DFT results

Within r²SCAN+U, harmonic, triclinic AlTiBO5 [P-1] is found to have a mean phonon frequency by r2SCAN+U of 517 cm⁻¹, a zero-point energy by r2SCAN+U of 96.1 meV per atom and a highest phonon by r2SCAN+U of 1090 cm⁻¹.

Within r²SCAN+U, harmonic, orthorhombic lithium metatitanate [Cmc21] is found to have a mean phonon frequency by r2SCAN+U of 411 cm⁻¹, a zero-point energy by r2SCAN+U of 76.4 meV per atom, a top of the phonon spectrum by r2SCAN+U of 920 cm⁻¹ and a harmonic heat capacity per volume at 298 K by r2SCAN+U of 2.69 MJ/(m³·K).

Within r²SCAN+U, harmonic, tetragonal Ra2SrMoO6 [I4/m] is found to have a mean phonon frequency by r2SCAN+U of 269 cm⁻¹, a zero-point energy by r2SCAN+U of 50.0 meV per atom, a top of the phonon spectrum by r2SCAN+U of 785 cm⁻¹, a root-mean-square displacement of Sr along one axis at 0 K by r2SCAN+U of 0.0365 Å, a mean force constant of Sr by r2SCAN+U of 163 N/m and a root-mean-square displacement of Sr along one axis at 298 K by r2SCAN+U of 0.078 Å.